Calculated properties

At the r²SCAN+SOC level, the (110) surface of HfAlC2 (space group P4/mmm) (9.0 Å thin film) shows an E_surf of 1.34 J/m².

According to N12-SX, the (11-20) surface of SrCu3 (space group R-3m) (8.3 Å thin film) has a work function Φ of 3.09 eV.

At the r2SCAN level, a (001)-oriented film of HfZrCuSi4 (~7 Å thick, indexed on the ordered crystal's axes) shows a near-Fermi-level density of states (DOS, window half-width ≈ 0.2 eV) of 0.397 states/eV per atom.

According to AM05, the (100) surface of NiZrP2 (space group P4/nmm) (5.4 Å film) has a calculated energy gap of 0.00 eV.

At the PBEsol level, Sb incorporated on the Te sublattice (SbTe) in BaH2TeO2F4 (space group Pmn2_1) (on 1 of 4 sublattice sites) shows a net magnetic moment of the simulation cell (spin only) of 1 Bohr magnetons and a largest on-site spin moment of 0.188 Bohr magnetons.

According to AM05, Cd incorporated on the Pb sublattice (CdPb) in Ba3ScPb2O9 (space group P-3m1) (on 1 of 4 sublattice sites) has a near-Fermi-level density of states (DOS, window half-width ≈ 0.4 eV) of 0.735 states/eV per atom.

At the SG4 level, a neutral vacancy on the Ca sublattice (VCa) in Sr2CaCu2 (space group P4/mbm) (cell size N_atoms = 30) shows a near-Fermi-level density of states (DOS, window half-width ≈ 0.4 eV) of 0.651 states/eV per atom.

According to LDA, the (110) surface of K2NiF6 (space group Fm-3m) (11.4 Å film) has a VBM depth below vacuum of 7.97 eV.